Simulation summary

According to SOGGA, PtCd3Ag (Cm) (remark: doubtful: it includes the strain energy of another functional's geometry) has an excess enthalpy over a mechanical mixture of I4/m PtAg4 and I4/m PtCd4 of -49.36 meV atom⁻¹.
At the WC level, PtCd2Ag2 (Cm) (remark: doubtful: it includes the strain energy of another functional's geometry) shows an excess enthalpy over a mechanical mixture of I4/m PtAg4 and I4/m PtCd4 of -65.00 meV atom⁻¹.